First-principles data

- beryllia (BeO) (P42/mnm), Se substitutional on Be (Se_Be), 6.25% Se: DSH computed widest DOS gap near the Fermi level E_F 4.990 eV, computed HOMO-LUMO gap 4.990 eV; vs experiment: undoped BeO (P63mc): band gap = 10.4 eV